First-principles data

Crystal  Case  Theory  Remark  net Bader charge on the molecule [e]  Guest-to-free-molecule spin moment ratio  Bond length of the molecule [angstrom]  Displacement of the most displaced atom of the amorphous host [angstrom]  Glass deformation energy E_def [eV]
densified SiO₂ glass  one NO molecule, transition-state structure in the ring of 9 Si and 9 O forming one cell's limiting constriction, whose centre lies 2.04 Å from the nearest atom of the undistorted network, shortest contact 2.23 Å from guest N to host O  r2SCAN+rVV10  the glass is a bond-switching model; the search can miss sites where the gas takes an electron or reacts  -0.09  0.97  1.171  0.41  0.61